formula; case; theory; remark; result
vacuum-separated HfO2 (111) slab containing 2 cation planes and constructed from the nonpolar orthorhombic structure (space group Pbcn); bare slab, Miller indices for a 4.9 × 5.7 × 5.2 Å cell; HSE06 on r2SCAN+rVV10 geometries; "this method missed its lab check; the k-mesh can miss a band edge"; IP (bulk VBM, average of both sides) 8.19 eV
vacuum-separated ZrO2 (100) slab containing 6 cation planes and constructed from the nonpolar orthorhombic structure (space group Pbcn); top and bottom surfaces each with 2 H2O added per 29 Å², Miller indices of the 5.0 × 5.6 × 5.2 Å cell; r2SCAN+rVV10; "not checked against measurements; the Pbcn crystal isn't quite a minimum; sensitive to the arrangement of H; the k-mesh can miss a band edge"; "ionization energy averaged over both surfaces 6.13 eV; depth of the conduction band minimum below the vacuum level, averaged over both faces 1.29 eV; calculated band gap (counting any surface states) 4.85 eV"
a free-standing (112) film of 8 cation layers cut from tetragonal (P42/nmc) Hf0.5Zr0.5O2; indexed on a 3.6 × 3.6 × 5.2 Å cell, Hf and Zr in alternate planes, with 1 × (O replaced by NH) on each face per 37 Å² cell; r2SCAN+rVV10; "not checked against measurements; it may have no barrier to the lower form; sensitive to the arrangement of H; only metastable; the k-mesh can miss a band edge"; "ionization energy (IE) on the side with the higher vacuum energy 5.60 eV; ionization energy (IE) on the side with the lower vacuum energy 4.90 eV; electron affinity of the surface with the higher vacuum level 2.59 eV; EA (lower-vacuum-level face) 1.89 eV; calculated band gap (counting any surface states) 3.01 eV"